Calculated properties

| Formula | Case | Functional | Remark | Energy gained as the hydroxylated monolayer bonds to the metal and releases H2 (positive if favorable) [J/m²] |
|---|---|---|---|---|
| Ru(0001) under a methylated silica monolayer that faces it with 4 metal-bound oxygens per Si8O12 cell | model low-k film | RPA | not checked against measurements; an idealized interface; sensitive to the k-points | 0.384 |
| Mo(110) under a methylated silica monolayer that faces it with 2 metal-bound oxygens and 2 hydroxyl groups per Si8O12 cell | model low-k film | r²SCAN | not checked against measurements; an idealized interface | 0.540 |
| Cu(111) under a methylated silica monolayer that faces it with 4 metal-bound oxygens per Si8O12 cell | model low-k film | RPA | not checked against measurements; an idealized interface; sensitive to the k-points | 0.184 |